DFT results

According to PBE, a Ni_Li center in Li₆CoCl₈ in I4/mmm (1 of 12 replaced) has a substitution energy of 3.8 eV.
At the BLYP level, a Mn_Pb center in antiperovskite Ca₃PbO (1 of 8 replaced) (remark: doubtful: it includes the strain energy of another functional's geometry) shows a substitution energy of 3.5 eV.
According to PBEsol, Sb substituting for P in Ga4As3P in P-43m (1 in 4) (remark: doubtful) has a substitution energy of 0.7 eV.
According to MACE-MPA-0+D3(BJ) (machine-learned potential), a Cd_Bi center (site 1 of 2) in ScBi₂GaO₆ in R3 (1 of 8 replaced) has a substitution energy of 1.0 eV.
At the SevenNet-l3i5 (machine-learned potential) level, a Si_P center (next to 1 B) in Al₃B₂P₂As₃ in R3m (1 of 6 replaced) shows a substitution energy of 1.8 eV.
According to PBEsol, a Cl_N center (next to 6 Ti) in HfTi₂N₃ in P3̄m1 (1 of 12 replaced) has a substitution energy of 3.4 eV.
According to PET-OMat-S (machine-learned potential), a Si_Ga center in Cr₃Ga in Pm3̄n (1 of 8 replaced) has a substitution energy of -1.5 eV.
According to PBEsol, a Ge_P center (site 3 of 3) in ordered GaP₀.₅As₀.₅ in C2 (1 of 9 replaced) (remark: doubtful: it includes the strain energy of another functional's geometry) has a substitution energy of 1.3 eV.
At the WC level, In substituting for Ge in Ti4AlGeC2 in P-6m2 (1 in 4) (remark: doubtful: it includes the strain energy of another functional's geometry) shows a substitution energy of 0.8 eV.
At the SCAN level, Ge substituting for Si (site 2 of 2) in Mg4SnSi3N8 in C2 (1 in 6) (remark: doubtful: it includes the strain energy of another functional's geometry) shows a substitution energy of 2.4 eV.
According to r2SCAN, Ge substituting for Ag in hcp Ag in P63/mmc (1 in 36) (remark: doubtful) has a substitution energy of 0.3 eV.
At the r2SCAN level, a Ge_Si center (next to 1 Co, 6 Ni and 6 Si) in CoNi₃Si₄ in R3 (1 of 16 replaced) shows a substitution energy of 0.9 eV.
According to PBE+D3, a Bi_Sn center in BaSnF₆ in R3̄ (1 of 4 replaced) (remark: doubtful: it includes the strain energy of another functional's geometry) has a substitution energy of 2.8 eV.
At the PBE+D3 level, Bi substituting for Sb (site 4 of 6) in Sb2STe2 in P1 (1 in 12) shows a substitution energy of -0.2 eV.
According to PBEsol, S substituting for Te (site 3 of 3) in a sheet of Sb4Se3Te3 (1 in 6) has a substitution energy of -0.1 eV.
According to SCAN, a Pt_Ni center in pyrite-type NiS₂ (1 of 8 replaced) (remark: doubtful: it includes the strain energy of another functional's geometry) has a substitution energy of -1.7 eV.
According to r2SCAN, a Hg_In center in Sc₂InN₃ in P3̄m1 (+3% biaxial strain in the (0001) plane (cubic {111}), 1 in 4 substituted) (remark: doubtful: it includes the strain energy of another functional's geometry) has a substitution energy of 3.6 eV.
According to r²SCAN+rVV10, a N_O center (next to 1 Zr) in Pb₂ZrTiO₆ in P4mm (1 of 18 replaced) (remark: doubtful: it includes the strain energy of another functional's geometry) has a substitution energy of 5.5 eV.
At the PET-OMat-S (machine-learned potential) level, a P_Ge center in ordered Ge₀.₁₂₅Si₀.₈₇₅ in R3m (1 of 4 replaced) shows a substitution energy of 0.0 eV.
According to PET-OMat-S (machine-learned potential), a Nb_Ti center in TiAu₄ in C2/m (1 of 6 replaced) has a substitution energy of 1.3 eV.
According to PBE, a Te_P center (next to 3 Al and 1 Ga) in ordered Ga₀.₅Al₀.₅P in R3m (+4.5% biaxial strain in the (0001) plane (cubic {111}), 1 in 14 substituted) (remark: doubtful: it includes the strain energy of another functional's geometry) has a substitution energy of 1.2 eV.
According to PBEsol, Si substituting for Sb (next to 3 Al and 1 Ga) in Ga2AlAsSb2 in P3m1 (1 in 8) (remark: doubtful) has a substitution energy of 0.8 eV.
At the r2SCAN level, a Pb_Mg center (10-fold site) in Mg₄AlSb in R3̄m (1 of 16 replaced) (remark: doubtful: it includes the strain energy of another functional's geometry) shows a substitution energy of 0.5 eV.
According to PBEsol+D3(BJ), a Sn_Sb center (next to 3 Al and 1 In) in ordered In₀.₅Al₀.₅Sb in R3m (1 of 14 replaced) (remark: doubtful: it includes the strain energy of another functional's geometry) has a substitution energy of 0.8 eV.
At the PBEsol level, an In_Zn center (site 2 of 3) in Mg₂HgZn₃S₆ in P3m1 (1 of 9 replaced) shows a substitution energy of 1.3 eV.
According to PBEsol, a P_C center (site 2 of 2) in Hf₄C₃N in R3̄m (1 of 12 replaced) has a substitution energy of 1.0 eV.
At the PET-OMat-S (machine-learned potential) level, Ge substituting for P in In4PN3 in P-43m (1 in 4) shows a substitution energy of 2.0 eV.
At the r²SCAN+rVV10 level, Hf substituting for Zr in Zn4ZrSb2As2 in P4/mmm (1 in 4) (remark: doubtful: it includes the strain energy of another functional's geometry) shows a substitution energy of 0.4 eV.
According to PET-OMat-S (machine-learned potential), an Al_Ga center in GaAs (1 of 16 replaced) has a substitution energy of -0.3 eV.
At the r2SCAN level, an O_S center (site 4 of 4) in aktashite (Cu₆Hg₃As₄S₁₂) (1 of 12 replaced) (remark: doubtful: it includes the strain energy of another functional's geometry) shows a substitution energy of -0.7 eV.
At the PBE level, a S_N center (site 1 of 2) in beta-Si₃N₄ (1 of 24 replaced) (remark: doubtful: it includes the strain energy of another functional's geometry) shows a substitution energy of 5.6 eV.
According to PBE, an In_La center in LaLuF₆ in P2/m (1 of 4 replaced) (remark: doubtful: it includes the strain energy of another functional's geometry) has a substitution energy of 6.8 eV.